DFT results

Compound & Symmetry & Theory & Result \\
\hline
BaCoF$_4$ & I4/mcm & r2SCAN+U & electron DOS effective mass 2.1 m_e; N$_C$ (300 K) 7.9e+19 per cm³; spacing of the two lowest conduction bands in the spin channel of the CBM 0.03 eV; energy distance to the bottom of the conduction band of opposite spin 0.78 eV; hole effective mass m$_p$* 12 m_e; hole density-of-states effective mass 7.2 m_e \\
NaRuO$_3$ & R$\bar{3}$ & r2SCAN & electron effective mass along [001] 4.0 m_e \\
KLiCe$_2$Se$_4$ & Cmcm & r2SCAN+rVV10 shifted to the HSE06 gap & n$_∞$ 2.16; electronic dielectric constant 4.68; RI at 589 nm 2.25; double refraction at long wavelengths 0.038; birefringence Δn at 589 nm 0.043; direct absorption onset at α = 1 μm⁻¹ 3.06 eV \\
SrLa$_2$H$_8$ & Immm & r2SCAN shifted to the HSE06 gap & n (E ∥ a, λ = 589 nm) 2.65; refractive index for 589 nm light polarised parallel to the b-axis 2.61; index of refraction along c at a wavelength of 589 nm 2.51 \\
Hf$_3$GeB & Cmcm & r2SCAN & number of 5d electrons per hafnium atom in filled states 3.0; centroid of the occupied Hf 5d PDOS (E$_F$ = 0) -2.02 eV; number of 4s electrons per germanium atom in filled states 1.3; centroid of the occupied Ge 4s PDOS (E$_F$ = 0) -8.89 eV; number of 4p electrons per germanium atom in filled states 3.1; centroid of the occupied Ge 4p PDOS (E$_F$ = 0) -2.73 eV \\
C$_{13}$H$_{16}$ClNOS & P$\bar{1}$ & r2SCAN+rVV10 & electron DOS effective mass 10 m_e; N$_C$ (300 K) 8.4e+20 per cm³; E$_{CB2}$ − E$_{CB1}$ 0.00 eV; hole effective mass m$_p$* 7.3 m_e; hole density-of-states effective mass 11 m_e; effective density of states in the valence band at 300 K 9e+20 per cm³ \\
PbSn$_3$Te$_4$ & Pm$\bar{3}$m & r2SCAN+rVV10 & number of 5s electrons per tellurium atom in filled states 1.8; barycentre of the filled part of the Te 5s band referenced to the valence band edge E$_v$ -11.77 eV; number of 5p electrons per tellurium atom in filled states 4.3; barycentre of the filled part of the Te 5p band referenced to the valence band edge E$_v$ -3.21 eV \\
Ag$_2$AuSn$_4$ & C2/m & r2SCAN & ħω_p 6.24 eV; r.m.s. Fermi speed 10.0 ×10⁵ m/s; resistivity–mean free path product (ρλ) 13.2 ×10⁻¹⁶ Ω m²; plasma frequency along the direction where it is lowest 5.82 eV; plasma frequency along the direction where it is highest 6.65 eV; ρλ product along the best axis 11.6 ×10⁻¹⁶ Ω m² \\
KLi$_3$Pa$_4$O$_{12}$ & Im$\bar{3}$ & r2SCAN shifted to the HSE06 gap with spin–orbit coupling & n$_∞$ 1.97; electronic dielectric constant 3.88; RI at 589 nm 2.01; V-number 37; direct absorption onset at α = 1 μm⁻¹ 4.93 eV; theoretical excess of the optical onset over the energy gap 0.38 eV \\
C$_{24}$H$_{20}$Cl$_2$O$_2$ & P$\bar{1}$ & r2SCAN+rVV10 & average Bader volume of C 9.7 Å³; average Bader volume of H 6.4 Å³; average Bader volume of O 18.4 Å³; average Bader volume of Cl 29.0 Å³ \\
Lu$_2$PtSi & Amm2 & r2SCAN & Fermi-level DOS projected onto Lu 5d orbitals (per eV per Lu atom) 0.56; Fermi-level DOS projected onto Lu 4f orbitals (per eV per Lu atom) 0.005; Fermi-level DOS projected onto Pt 5d orbitals (per eV per Pt atom) 0.21; Fermi-level DOS projected onto Si 3p orbitals (per eV per Si atom) 0.57 \\
NaC$_2$O$_2$ & P2$_1$/c & r2SCAN shifted to the HSE06 gap & direct absorption onset at α = 1 μm⁻¹ 4.47 eV; theoretical excess of the optical onset over the energy gap 0.41 eV; direct absorption onset at α = 10 μm⁻¹ 4.59 eV; α at 589 nm (direct transitions only) 0.00 per μm; ideal solar cell efficiency for a 0.5 μm thick absorber with direct absorption only 0.0 % \\